First-principles data

| formula | space group | system | method | remark | ballistic conductance ratio G/G_clean (same crystallographic direction) |
|---|---|---|---|---|---|
| nickel monoaluminide (NiAl) | Pm-3m | free-standing 0.72 nm thick (100) film, 5 atomic layers, both faces Al-terminated, with 6.1 N atoms/nm² adsorbed in an ordered layer on the top face, 300 K, current along [011] | RPBE on rescaled r2SCAN geometries | not checked against measurements; for the clean film: a slightly lower magnetic state may exist | 0.673 |
| iridium (Ir) | Fm-3m | free-standing 1.09 nm thick (110) film, 8 atomic layers, with 9.5 Cl atoms/nm² adsorbed in an ordered layer on the top face, 300 K, current along [001] | RPBE on rescaled r2SCAN geometries | not checked against measurements; functionals differ widely on its moments; the adsorbed atoms are so close that they probably repel and overlap; for the clean film: a lower magnetic state may have been missed | 0.773 |